formula & case & method & remark & result \\
\hline
clean Pt(111) surface & reaction [C2H3O2]* + Hf(NMe2)4 → NMe2* + [C2H3O2]Hf(NMe2)3* (Hf(NMe2)4 = tetrakis(dimethylamido)hafnium) at a full inhibitor layer of acetic acid (bound by AcOH → C2H3O2* + ½ H2; 7.2 per nm²), 1.67 nm² surface unit cell, gas-phase pressure of 10 Pa & transition-state theory on optB88-vdW//r2SCAN+rVV10 & not checked against measurements; a structure isn't fully relaxed; from a constrained structure, not a true saddle; the final products' energy is unknown; with estimated vibrations & base-10 logarithm of the per-site net rate in s⁻¹ at 150 °C, assuming no competing reactions -36.0; base-10 logarithm of the per-site net rate in s⁻¹ at 250 °C, assuming no competing reactions -30.3; base-10 logarithm of the per-site net rate in s⁻¹ at 350 °C, assuming no competing reactions -26.4 \\
amorphous HfO2 surface bearing 6.7 OH groups per nm² & reaction O-H* + acetone → O-(acetone·H)*, 1.19 nm² surface unit cell, gas-phase pressure of 10 Pa & transition-state theory on rev-vdW-DF2//r2SCAN+rVV10 & this method missed its lab check on sticking probabilities; a lower path may exist; includes a surface proton's move; one patch of a glass that a learned potential made; the product can fall back, so it assumes a further step that takes 1 s; with estimated vibrations & base-10 logarithm of the per-site net rate in s⁻¹ at 150 °C, assuming no competing reactions -10.9; base-10 logarithm of the per-site net rate in s⁻¹ at 250 °C, assuming no competing reactions -11.8; base-10 logarithm of the per-site net rate in s⁻¹ at 350 °C, assuming no competing reactions -12.4; base-10 logarithm of the per-site net rate in s⁻¹ at 450 °C, assuming no competing reactions -12.8 \\
a-SiO2 with 4.1 F/nm² & reaction Ru(PhEt)(Et-chd) → Ru(PhEt)* + Et-chd (Ru(PhEt)(Et-chd) = (1-ethyl-1,4-cyclohexadiene)(ethylbenzene)ruthenium), 1.45 nm² periodic slab model & r2SCAN+rVV10 & a structure isn't fully relaxed; an unconfirmed saddle; one patch of a glass that a learned potential made; the slab has a lower form & q_B(reacting F, TS) from Bader charge analysis -0.87 e; q_B(reacting Ru, TS) from Bader charge analysis 0.64 e \\
bare Ru(0001) & reaction Hf(NMe2)4 → C8H23HfN4* + H* (by C-H scission; Hf(NMe2)4 = tetrakis(dimethylamido)hafnium) at a full inhibitor layer of benzenethiol (bound by PhSH → C6H5S* + ½ H2; 1.9 per nm²), less one molecule per cell,, 1.57 nm² cell & rev-vdW-DF2//r2SCAN+rVV10 & not checked against measurements & apparent barrier (transition state vs. separated reactants) -1.76 eV; ΔE‡ (from the adsorbed state) 0.38 eV; TS energy on the inhibited surface relative to that on the uninhibited surface, each at its best site 1.07 eV; reaction energy before product desorption, relative to the separated reactants -2.41 eV \\
clean NiSi(010) facet (space group No. 62 in the Pnma setting, shortest lattice vector b) & Mo(CO)6 adsorbed, 1.13 nm² periodic slab model & transition-state theory on rev-vdW-DF2//r2SCAN+rVV10 & not checked against measurements; the slab has a lower form & Arrhenius activation energy of molecular desorption at 250 °C 1.03 eV; log10 of the rate coefficient for molecular desorption in s⁻¹ at 150 °C 7.0; log10 of the rate coefficient for molecular desorption in s⁻¹ at 250 °C 9.4; log10 of the rate coefficient for molecular desorption in s⁻¹ at 350 °C 10.9; log10 of the rate coefficient for molecular desorption in s⁻¹ at 450 °C 12.0 \\
amorphous Al2O3 surface bearing 7.2 OH groups per nm² & trimethylindium adsorbed on a full inhibitor layer of aniline (bound by aniline + OH* → C6H6N* + H2O; 4.5 per nm²), less one molecule per cell,, 1.11 nm² periodic slab model & r2SCAN+rVV10 & not checked against measurements; one patch of a glass that a learned potential made; the slab has a lower form & energy of molecular adsorption, with negative values meaning bound -1.21 eV \\
hydrogen-terminated silicon (110) surface with one H atom on each topmost Si & reaction Si-H* + MoOCl4 → Si-Cl* + MoHOCl3, 1.25 nm² periodic slab model & optB88-vdW//r2SCAN+rVV10 & not checked against measurements & energy of the separated products relative to the separated reactants -0.18 eV \\
clean Cu(111) surface & (2,4-dimethylpentadienyl)(ethylcyclopentadienyl)ruthenium adsorbed on a full inhibitor layer of butanethiol (bound by BuSH → C4H9S* + ½ H2; 6.1 per nm²), 1.48 nm² periodic slab model & r2SCAN+rVV10 & not checked against measurements & energy of molecular adsorption, with negative values meaning bound -0.43 eV \\
4H-SiC(0001), with one H on each top Si atom & (1-ethyl-1,4-cyclohexadiene)(ethylbenzene)ruthenium adsorbed, 0.98 nm² cell & rev-vdW-DF2//r2SCAN+rVV10 & not checked against measurements; crowded by its periodic images; on the hexagonally stacked one of this polytype's two terraces & energy of molecular adsorption, with negative values meaning bound -0.71 eV \\
bare Mo(110) & reaction C2H5O* → C2H5* + O* at a full inhibitor layer of ethanol (bound by EtOH → C2H5O* + ½ H2; 5.9 per nm²), 1.54 nm² cell & transition-state theory on optB88-vdW//r2SCAN+rVV10 & r2SCAN+rVV10 missed its lab check on layers' densities and losses; the loss may only thin the layer; the product can fall back, so it assumes a further step that takes 1 s; the products may lie far above their lowest places; the reference surface relaxed to a lower form; the top and products are at different molecules of the layer; with estimated vibrations & base-10 logarithm of the per-site net rate in s⁻¹ at 150 °C, assuming no competing reactions 4.4; base-10 logarithm of the per-site net rate in s⁻¹ at 250 °C, assuming no competing reactions 6.1; base-10 logarithm of the per-site net rate in s⁻¹ at 350 °C, assuming no competing reactions 5.7; base-10 logarithm of the per-site net rate in s⁻¹ at 450 °C, assuming no competing reactions 4.9 \\
hydroxylated monoclinic ZrO2(-111), with 4.5 bridging OH per nm², carrying the product of O-H* + Ru(PhEt)(Et-chd) → O-Ru(PhEt)(Et-chd·H)* & reaction Ru(PhEt)(Et-chd·H)* + H2 → Ru(Et-chd·H)(H2)* + PhEt (with further changes of bonds, with the co-reactant's H-H bond parted), 1.33 nm² cell, gas at 10 Pa & transition-state theory on rev-vdW-DF2//r2SCAN+rVV10 & not checked against measurements; a lower path may exist; an unconfirmed saddle; other bonds change too; the saddle may be that of another motion; with estimated vibrations & log10[k(250 °C)/s⁻¹] for the adsorbed precursor state reacting -2.6 \\
TiN(111), with a full layer of O in the places of the next N, and H on one O in three, carrying the product of O-H* + MoCp2H2 → O-MoH(C5H5)2* + H2 & reaction MoH(C5H5)2* + H2 → MoH2(C5H5)* + CpH, 0.93 nm² periodic slab model & optB88-vdW//r2SCAN+rVV10 & not checked against measurements; from a constrained structure, not a true saddle; the precursor's own reaction is doubtful; the reference surface relaxed to a lower form & ΔE‡ (from the adsorbed state) 1.41 eV; apparent barrier (transition state vs. separated reactants) 1.27 eV \\
amorphous MoO3 with 4.1 OH per nm² (a model of molybdenum's native oxide), carrying the product of O-H* + Ru(EtCp)(NC4H4) → O-Ru(EtCp)* + pyrrole & reaction Ru(EtCp)* + H2 → RuH* + EtCpH, 1.46 nm² surface unit cell, gas-phase pressure of 10 Pa & transition-state theory on HSE06-D3(BJ)//r2SCAN+rVV10 & not checked against measurements; from a constrained structure, not a true saddle; its electronic state is in doubt; one patch of a glass that a learned potential made; the precursor's own reaction is doubtful; with estimated vibrations & base-10 logarithm of the per-site net rate in s⁻¹ at 150 °C, assuming no competing reactions -23.0; base-10 logarithm of the per-site net rate in s⁻¹ at 250 °C, assuming no competing reactions -17.0; base-10 logarithm of the per-site net rate in s⁻¹ at 350 °C, assuming no competing reactions -13.0; base-10 logarithm of the per-site net rate in s⁻¹ at 450 °C, assuming no competing reactions -10.1 \\
wz-CoO(0001) with 5.7 bridging OH nm⁻², as a model of the native oxide on cobalt & reaction Ru(tmm)(CO)3 → C7H5O3Ru* + H* (by C-H scission, and then H2O leaves to the gas; Ru(tmm)(CO)3 = tricarbonyl(trimethylenemethane)ruthenium) at a full inhibitor layer of butanethiol (bound by BuSH + OH* → C4H9S* + H2O; 5.7 per nm²), less one molecule per cell,, 1.40 nm² surface unit cell, gas-phase pressure of 10 Pa & transition-state theory on optB88-vdW//r2SCAN+rVV10 & not checked against measurements; from a constrained structure, not a true saddle; the highest top is that of the by-product's leaving; the true top may be higher; this method nearly closes the oxide's gap; with estimated vibrations & log10[k(250 °C)/s⁻¹] for the adsorbed precursor state reacting -18.5 \\
amorphous Si3N4 with 4.3 NH2 and 4.3 NH per nm², carrying the product of N-H* + Ru(cymene)(chd) → N-Ru(cymene)(chd·H)* & reaction Ru(cymene)(chd·H)* + H2 → Ru(chd·H)(H2)* + cymene (with the co-reactant's H-H bond parted), 1.16 nm² cell, gas at 10 Pa & transition-state theory on HSE06-D3(BJ)//r2SCAN+rVV10 & not checked against measurements; its edge-sharing tetrahedra may be unusually reactive; one patch of a glass that a learned potential made; the reference surface relaxed to a lower form; the slab has a lower form; the surface rearranged as it relaxed; with estimated vibrations & log10(k_des/s⁻¹) of the gaseous product at 250 °C 12.8 \\
amorphous InGaZnO4 surface bearing 6.9 OH groups per nm² & reaction HfCl4 → HfCl3* + Cl* at a full inhibitor layer of butanethiol (bound by BuSH + OH* → C4H9S* + H2O; 5.2 per nm²), 1.16 nm² surface unit cell, gas-phase pressure of 10 Pa & transition-state theory on HSE06-D3(BJ)//r2SCAN+rVV10 & not checked against measurements; a surface atom is drawn up, over an unknown barrier; from a constrained structure, not a true saddle; one patch of a glass that a learned potential made; the slab has a lower form; the top may be a constrained point on the way into the layer; with estimated vibrations & log10[k(250 °C)/s⁻¹] for the adsorbed precursor state reacting 5.0 \\
uncovered cubic TaN(100) in a distorted form & reaction Hf(NEtMe)4 → Hf(NEtMe)3* + NEtMe* (Hf(NEtMe)4 = tetrakis(ethylmethylamido)hafnium), 1.54 nm² surface unit cell, gas-phase pressure of 10 Pa & transition-state theory on rev-vdW-DF2//r2SCAN+rVV10 & this method missed its lab check on sticking probabilities; a structure isn't fully relaxed; an approximate top, which may be no true saddle; its electronic state is in doubt; the ideal slab's distortion is peculiar to this cell & activation energy of the reaction from the adsorbed state, from the local Arrhenius slope at 250 °C 0.59 eV; log10[k(250 °C)/s⁻¹] for the adsorbed precursor state reacting 7.2; base-10 logarithm of the reverse rate coefficient in s⁻¹ at 250 °C 3.3; log10 of the reaction probability at 250 °C 0.0 \\
bare Co(0001) & reaction C5H7O2* + H2O → Hacac + OH* at a full inhibitor layer of acetylacetone (enol) (bound by Hacac → C5H7O2* + ½ H2; 2.7 per nm²), 1.47 nm² cell & r2SCAN+rVV10 & this method missed its lab check on layers' densities and losses; a higher saddle may lie on the way & ΔE‡ (from the adsorbed state) 0.85 eV; apparent barrier (transition state vs. separated reactants) 0.45 eV \\
GaN(0001), with OH on three in four of the top Ga atoms and H2O on the rest & RuO4 adsorbed, 1.05 nm² cell & rev-vdW-DF2//r2SCAN+rVV10 & not checked against measurements; the polar slab has an unscreened field; the slab has a lower form & energy of molecular adsorption, with negative values meaning bound -0.32 eV \\
disordered RuO2 layer on Ru(0001), with 3.8 OH per nm² (a model of ruthenium's native oxide) & reaction C6H6N* + H2O → aniline + OH* at a full inhibitor layer of aniline (bound by aniline + OH* → C6H6N* + H2O; 3.8 per nm²), 1.57 nm² cell & r2SCAN+rVV10 & this method missed its lab check on layers' densities and losses; a higher saddle may lie on the way; one patch of a glass that a learned potential made & apparent barrier (transition state vs. separated reactants) -0.11 eV \\
amorphous Ta2O5 surface bearing 4.7 OH groups per nm² & MoCl5 adsorbed on a full inhibitor layer of trimethoxy(propyl)silane (bound by Si(nPr)(OMe)3 + H* → SiC5H13O2* + CH4O; 1.6 per nm²), less one molecule per cell,, 1.27 nm² surface unit cell, gas-phase pressure of 10 Pa & transition-state theory on optB88-vdW//r2SCAN+rVV10 & not checked against measurements; one patch of a glass that a learned potential made; the slab has a lower form; with estimated vibrations & log10 of the equilibrium fractional coverage by the intact molecule at 400 °C, ignoring reactions -3.0 \\
clean Rh(111) surface & reaction HfCl4 → HfCl3* + Cl* at a full inhibitor layer of butanethiol (bound by BuSH → C4H9S* + ½ H2; 7.0 per nm²), 0.99 nm² surface unit cell, gas-phase pressure of 10 Pa & transition-state theory on optB88-vdW//r2SCAN+rVV10 & not checked against measurements; a surface atom is drawn up, over an unknown barrier; from a constrained structure, not a true saddle; its electronic state is in doubt; r2SCAN+rVV10's magnetism here may be an artefact; the top may be a constrained point on the way into the layer; with estimated vibrations & log10[k(250 °C)/s⁻¹] for the adsorbed precursor state reacting -38.3 \\
La2O3(0001) (hexagonal, hydroxylated, 10.0 OH/nm²) & reaction O-H* + Hf(NMe2)4 → O-Hf(NMe2)3* + HNMe2 (Hf(NMe2)4 = tetrakis(dimethylamido)hafnium) at a full inhibitor layer of butanethiol (bound by BuSH + OH* → C4H9S* + H2O; 5.8 per nm²), less one molecule per cell,, 1.20 nm² periodic slab model & HSE06-D3(BJ)//r2SCAN+rVV10 & not checked against measurements; from a constrained structure, not a true saddle; the slab has a lower form; the surface has many forms, and lower ones may exist & apparent barrier (transition state vs. separated reactants) 4.23 eV; ΔE‡ (from the adsorbed state) 4.97 eV; TS energy on the inhibited surface relative to that on the uninhibited surface, each at its best site 6.15 eV \\
Ge(100)-(2×1):H with one H per dimer atom & reaction Ge-H* + HfCl4 → Ge-Cl* + HfHCl3, 1.28 nm² surface unit cell, gas-phase pressure of 10 Pa & transition-state theory on rev-vdW-DF2//r2SCAN+rVV10 & this method missed its lab check on sticking probabilities & activation energy of the reaction from the adsorbed state, from the local Arrhenius slope at 250 °C 1.07 eV; log10[k(250 °C)/s⁻¹] for the adsorbed precursor state reacting 1.9; base-10 logarithm of the reverse rate coefficient in s⁻¹ at 250 °C 11.7; log10 of the reaction probability at 250 °C -11.2 \\